Simulation summary

Task: estimate the PET-MAD-S 1.6 (machine-learned potential) result for a neutral tantalum monovacancy (site 3 of 5) in monoclinic Ta₁₁Nb (C2/m) (36-atom supercell, Ta-rich conditions).
Answer: defect formation energy 2.86 eV

Q: What does vdW-DF-cx give for tetragonal YNi₂SiP (100) (I4mm) (3.9 Å thin film) (remark: doubtful)?
A: The work function is 3.90 eV.

Q: What does hybrid DFT (HSE06) give for rhombohedral RuCoNi₂ (11-20) (R-3m) (7.6 Å thin film) (remark: doubtful: it includes the strain energy of another functional's geometry)?
A: The γ_surf is 1.52 J m⁻².

Task: estimate the PET-OMat-S (machine-learned potential) result for a neutral Sn-on-Ag antisite (next to 10 Ag and 2 Sn) in Ag7Sn (Fm-3m) (32-atom cell, Sn-rich).
Answer: defect formation energy 0.26 eV